a perfect crystal of fcc Cu, pulled normal to (553) at 0 K with the lateral lattice held and no shear, in its smallest cell, which allows no slip, tension positive | DFT (PBEsol) | normal stress under 18% tensile strain 23.9 GPa | normal stress under 21% tensile strain 24.6 GPa | normal stress under 24% tensile strain 24.8 GPa | normal stress under 24.75% tensile strain 24.8 GPa | normal stress under 25.5% tensile strain 24.8 GPa | normal stress under 27% tensile strain 24.6 GPa